Computed values

tetragonal Cu2ZrCa (P4/mmm) | DFT-PBEsol | enthalpy of formation -0.07 eV/atom
tetragonal BeMg3N2O (P4/mmm) | RPA@r²SCAN | enthalpy of formation -1.51 eV/atom
trigonal Cs3F2Cl (P-3m1) | DFT-PBEsol | enthalpy of formation -2.43 eV/atom
monoclinic In2AlGaN4 (Pc) | PET-OMAD-S (machine-learned potential) | enthalpy of formation -0.52 eV/atom